Calculated properties

Calculations on TiCoRu₂Al₂ (P3̄m1, No. 164) with r²SCAN yield a net spin moment of 0.00 μB per atom.
Calculations on Sr₃Mn₂TiO₉ (P3̄m1, No. 164) with r²SCAN yield a density of 5.58 g/cm³, a decomposition energy (negative if stable) of 10 meV/atom and a cohesion energy of 5.71 eV per atom.